Simulation summary

perovskite RbMnF3 (space group Pm-3m, no. 221); MS2; maximum site-projected spin moment 4.445 μB
Ge3SeTe2 (space group C2/m, no. 12); SCAN; cell volume per atom 25 Å³/atom
MoTe2, isolated sheet, +1.5% uniaxial strain in its plane, at right angles to a shortest lattice vector; GGA-PBEsol; theoretical E_gap 0.0 eV
ordered Hf0.25Zr0.75O2 (space group P-4m2, no. 115); HSE06@PBE; theoretical E_gap 6.2 eV